First-principles data

Within r2SCAN+rVV10, a shorted capacitor of wurtzite Ga0.67Sc0.33N (0001) between Si-ended CoSi2(111) electrodes (8 cation planes thick, ordered alloy with zigzag chains of the rarer cation, fluorite-type CoSi2 strained to fit the film, abrupt single-domain model, at the interface that the polarization points away from) (remark: not checked against measurements) is found to have an out-of-plane separation Δz between the film's outermost cations and the electrode's terminating plane of 2.33 Å, an interface-plane rumpling on the electrode side of 0.13 Å, an area-normalized Bader charge of the adjacent half-electrode of 5.33 e/nm², an average Bader charge of the film's outermost N atoms of -1.78 e and a largest outward offset of the film's N from its terminal cation layer of 0.83 Å. The reaction O-AlMeCl* + N2O → O-AlCl(OMe)* + N2 (oxidant's insertion; following O-H* + AlMe2Cl → O-AlMeCl* + CH4; the grafted Al is bonded to one O and one OH of the surface) on α-cristobalite SiO2(101) surface with 4.9 single silanol groups/nm² (1.63 nm² cell) was studied in rev-vdW-DF2//r2SCAN+rVV10 (remark: not checked against measurements), where its intrinsic activation energy (adsorbed state to transition state) equals 1.62 eV, its energy of the transition state with respect to the infinitely separated reactants equals 1.39 eV, its reverse activation energy relative to the adsorbed products equals 4.67 eV and its overall barrier for reaction and desorption, taken as the largest uphill energy difference from any earlier to any later state equals 1.62 eV. An N atom (bonded to 3 Ga at 1.84 to 1.87 Å; 2.0 Å from the defect's centre; 4.2 Å into the GaN from the interface at the Ga face (0001) of GaN) at a Ga vacancy (charge +2; spin moment 1 μB; 3.4 Å into the GaN from the interface at the Ga face (0001) of GaN) in a stack of Al2O3 on (0001) GaN was studied in PBEsol ΔSCF on HSE06 geometries (remark: atoms' shifts narrowly missed their lab check; one small model of the interface; the glass has partly ordered; includes a wider rearrangement of the stack; atoms move off their sites; not converged with the cell's size), where its initial-state contribution to the N 1s core-level shift relative to the mean line position inside defect-free GaN equals -1.04 eV. Within HSE06 (partly with r2SCAN force constants) + T-matrix and Boltzmann transport, a Pt dopant on an Al site in aluminum nitride (charge +1, 2 unpaired electrons, no free-carrier scattering, 1e20 defects/cm³) (remark: the same calculation in r2SCAN missed its lab check on dopants that give free carriers; leaves out scattering by the defect's spin or reorientation) is found to have an avg. phonon-defect scattering rate (ΔM only, f = 2 THz) of 9.0 ns⁻¹, an avg. phonon-defect scattering rate (ΔM only, f = 3 THz) of 190 ns⁻¹, an avg. phonon-defect scattering rate (ΔM only, f = 4 THz) of 500 ns⁻¹, an avg. phonon-defect scattering rate (ΔM only, f = 6 THz) of 83 ns⁻¹, an avg. phonon-defect scattering rate (ΔM only, f = 8 THz) of 57 ns⁻¹ and an avg. phonon-defect scattering rate (ΔM only, f = 12 THz) of 76 ns⁻¹. Within HSE06 on r2SCAN+rVV10 geometries, planar-constrained hexagonal h-AlN with 12.5% of the cations replaced by In and 12.5% by La (stress-free, one quasi-random Al36In6La6N48 cell) (remark: this method missed its lab check) is found to have a calculated electronic band gap (counting any defect levels) of 2.6 eV. Ruddlesden-Popper-type Sr5Hf4O13 (stress-free, space group Cmc21) was studied in r2SCAN+rVV10 (remark: not checked against measurements), where its Hf effective coordination number equals 6, its greatest distance of any Hf atom from its ideal site equals 0.10 Å and its greatest distance of any O atom from its ideal site equals 0.43 Å. Within r2SCAN, the non-polar Pbcn phase of Hf0.5Zr0.5O2 with 6.25% of the cations replaced by Al and 6.25% by Ta (clamped to the polar phase's (001) plane at -2% biaxial strain, in its own lowest orientation, one quasi-random Hf14Zr14Al2Ta2O64 cell) (remark: not checked against measurements) is found to have a min(a_pc, b_pc, c_pc) of 4.910 Å, a second-longest pseudocubic lattice parameter of 5.168 Å and a longest pseudocubic axis of 5.685 Å. H at an interstitial site of a-InGaSnZnO (In:Ga:Sn:Zn = 2:1:1:2) (mean over samples, Fermi level at the conduction band minimum, against ½H2) was studied in DD-PBE0 (remark: a learned potential made the glass; not checked against measurements), where its lowest defect formation energy over all sites, charge state +1 equals -0.91 eV and its formation energy E_f at the most favorable site for charge -1, with the -1 state restricted to the hydride equals 0.64 eV.